First-principles data

r2SCAN+rVV10 predicts that single Bi atom on free-standing pristine h-BN monolayer (at the saddle point for penetration through the sheet) has a distance from the sheet's mid-plane of 0.05 Å, a QTAIM charge of Bi of 0.60 e, a Hirshfeld magnetic moment of Bi of 0.61 Bohr magnetons, a total spin moment M_tot of 1 Bohr magnetons, a nearest-neighbour Bi–N distance of 2.13 Å and a nearest-neighbour Bi–B distance of 2.17 Å.

hybrid DFT (HSE06) gives a Co interstitial (Coᵢ) in 4H-SiC (N↑ − N↓ equivalent to 2 μB at q = +1 and 1 μB at q = 0, higher-lying local minimum at q = 0) (remark: one charge is never the lowest (negative U)) a mass-weighted lattice relaxation ΔQ between the +1 and 0 charge states of 5.84 amu^½ Å and a largest single-atom relaxation between charge states +1 and 0 of 0.73 Å.

harmonic transition-state theory on RPBE//rev-vdW-DF2 predicts that the reaction of surface-bound TiI₄ with one hydrogen adatom to yield TiI₃ and HI, both adsorbed, on the Si-terminated (210) face of TiSi (b axis shortest, a axis longest) (remark: probably too high; no saddle, and the path may rise further) has a log10 of the forward rate coefficient in s⁻¹ per surface site at 200 °C, for unit coverages of the reactants of -3.5, a log10 of the forward rate coefficient in s⁻¹ per surface site at 300 °C, for unit coverages of the reactants of -0.3, a log10 of the forward rate coefficient in s⁻¹ per surface site at 400 °C, for unit coverages of the reactants of 1.9 and a base-10 logarithm of the per-site reverse rate constant in s⁻¹ at 300 °C and unit coverages of 4.1.

r2SCAN-D4/SMD//B3LYP-D4 with no outer waters predicts that the aqueous conversion of [Al(C6H6O7)(H2O)3]⁺ (octahedral, singlet, ligand bound by 1 alcohol OH and 2 carboxyl O, protonated at carboxyl O and coordinated alcohol O) to [Al(C6H6O7)(H2O)4]⁺ (octahedral, singlet, ligand bound by 1 alcohol O and 1 carboxyl O, protonated at carboxyl O ×2) (balanced by liquid water; ligand, in any protonation state: citrate) (remark: not checked against measurements) has a standard-state Gibbs free energy change (25 °C) of 15.4 kJ/mol.

DD-RSH-CAM predicts that Cr at the Al position (Cr_Al) in zinc blende AlP (remark: less sure for a partly filled d or f shell; this method missed its lab check) has a (+1/0) donor level above the valence band of 0.38 eV, a (+1/0) donor level below the conduction band of 2.10 eV, a (0/-1) acceptor level above the valence band of 1.24 eV and a (0/-1) acceptor level below the conduction band of 1.25 eV.

r2SCAN+rVV10 gives a free-standing (112) slab of tetragonal (P42/nmc) ZrO₂ with 8 cation layers (4 adsorbed H₂O per face per 37 Å² surface unit cell, indices based on a 3.6 × 3.6 × 5.2 Å unit cell) (remark: not checked against measurements; it may have no barrier to the lower form; only metastable) an average nearest-neighbour bond length in cation plane 1 counted inwards from the surface (mean of upper and lower faces) of 2.184 Å, an average nearest-neighbour bond length in cation plane 2 counted inwards from the surface (mean of upper and lower faces) of 2.119 Å, an average nearest-neighbour bond length in cation plane 3 counted inwards from the surface (mean of upper and lower faces) of 2.153 Å and an average nearest-neighbour bond length in cation plane 4 counted inwards from the surface (mean of upper and lower faces) of 2.149 Å.

r2SCAN+rVV10 predicts that the reaction HfCpCl3 → Hf(C5H5)Cl2* + Cl* (HfCpCl3 = trichloro(cyclopentadienyl)hafnium) at a full inhibitor layer of acetic acid (bound by AcOH → C2H3O2* + ½ H2; 7.4 per nm²), less one molecule per cell, on W (110), bare (1.48 nm² of surface per supercell) (remark: not checked against measurements; its electronic state is in doubt; the inhibitors move aside, over an unknown barrier) has an ETS − E(separated reactants) of 1.89 eV and an activation energy Ea referenced to the adsorbed state of 2.31 eV.

r2SCAN-D4//ωB97X-D3(BJ) predicts that gaseous ZrH2Cl⁻ (triplet, anion of: chlorodihydridozirconium) (remark: the singlet is spin-contaminated, so the true gap may differ much; a ground state's spin is unsure) has an electronic energy of the singlet state with respect to the triplet state of 0.08 eV.

DFT (r2SCAN) predicts that an In atom (bonded to 5 O; 2.84 Å from the defect) at an O vacancy (charge +2; the missing O was bonded to 3 Ga; nearest metals Ga at 1.8 Å, Ga at 2.1 Å, Ga at 2.3 Å, In at 2.8 Å and Ga at 3.3 Å) in a-In–Ga–Zn–O with cation ratio In:Ga:Zn = 1:4:1 (remark: not checked against measurements; a learned potential made the glass; includes a lasting rearrangement of the glass; without the cell's charged background, about 0.2 eV higher per unit of positive charge; with the core hole its sign may differ) has an In 1s XPS binding energy shift (initial-state approximation) referenced to the mean of all In sites in the defect-free film of 0.28 eV and an initial-state In 1s core-level binding energy shift relative to the same atom in the defect-free structure of 0.58 eV.

transition-state theory on ωB97M-V//r2SCAN+rVV10 predicts that the reaction O-H* + HfI4 → O-HfI3* + HI at a full inhibitor layer of (dimethylamino)trimethylsilane (bound by SiMe3(NMe2) + H* → SiC3H9* + C2H7N; 2.8 per nm²), less one molecule per cell, on amorphous SiO₂ with 4.1×10¹⁴ OH/cm² (surface cell area 1.45 nm², p = 10 Pa) (remark: not checked against measurements; one patch of a glass that a learned potential made; the slab has a lower form; with estimated vibrations) has an Arrhenius parameter Ea for the rate constant from the adsorbed state at 250 °C of 0.78 eV, a log10 of the rate constant from the adsorbed state in s⁻¹ at 250 °C of 5.6, a log10 of the back-reaction rate constant in s⁻¹ at 250 °C of 7.6, an Ea,des of the gaseous product at 250 °C (Arrhenius) of 0.34 eV, a log10 of the rate coefficient for desorption of the gaseous product in s⁻¹ at 250 °C of 11.9 and a log10 of the probability of reaction per gas-surface collision at 250 °C of -2.9.

HSE06 (relaxed in HSE06) predicts that one F atom replacing one O atom in amorphous In-Ga oxide (In:Ga atomic ratio 1:1) (O site, originally CN = 4 with r(Ga–O) = 1.82, 2.01 Å and r(In–O) = 2.16, 2.20 Å) (remark: a learned potential made the glass; not checked against measurements; one site in one model) has a (+1/-1) transition level below the conduction band of -0.97 eV.

scalar-relativistic Hartree-Fock predicts that an isolated neutral Zn–Hg atom pair (lowest-energy spin-unrestricted solution found) (remark: unlike r2SCAN's) has a net unpaired electron count at an internuclear distance of 1.4 Å of 2, a net unpaired electron count at an internuclear distance of 1.5 Å of 2 and a net unpaired electron count at an internuclear distance of 1.6 Å of 2.

ωB97M-V//r2SCAN+rVV10 predicts that the reaction [C5H9O2]* + Hf(NMe2)4 → NMe2* + [C5H9O2]Hf(NMe2)3* (Hf(NMe2)4 = tetrakis(dimethylamido)hafnium) at a full inhibitor layer of pivalic acid (bound by tBuCOOH + OH* → C5H9O2* + H2O; 3.3 per nm²), less one molecule per cell, on amorphous HfO2 with 6.7 OH per nm² (1.19 nm² cell) (remark: not checked against measurements; in the adsorbed product the ligand only bridges to the surface; one patch of a glass that a learned potential made) has an energy change of reaction from isolated reactants to adsorbed products of -0.76 eV.

r2SCAN+rVV10 with HSE06 band edges predicts that Ag at the B position (Ag_B) in h-BN (No. 194) (best-case growth conditions for incorporation, μ_Ag = 0 eV and μ_B = -1.77 eV with the elemental standard states as zero) (remark: not converged with the cell's size; not checked against measurements) has a formation energy at the VBM for charge state -2 of 14.63 eV.

RPBE predicts that migration of the W_Co–v_Co pair in fluorite-type CoSi₂ (path: the lowest for long-range travel) (remark: not checked against measurements) has a migration energy of 2.37 eV, a pressure derivative of the migration barrier, dE_m/dP of 5.5 Å3, a dE_m/dε for in-plane biaxial strain, (001) plane (ε > 0 in tension, min. over orientations) of -159 meV/%, a highest slope of migration energy vs. tensile biaxial strain in the (001) plane among hop orientations of 87 meV/%, a lowest (signed) strain coefficient of the migration energy among orientations, under uniaxial tension along [100] of -94 meV/% and a largest (most positive) strain coefficient of the migration energy among orientations, under uniaxial tension along [100] of 57 meV/%.

B3LYP-D4/C-PCM gives the intermediate in the aqueous cleavage of the Si-Cl bond of SiCl2(OH)-Cl by OH⁻ (3 further explicit waters, etchant at 1 mol/L, associative path; at this point: adduct) a Si(central)–Cl(leaving) bond length of 2.134 Å.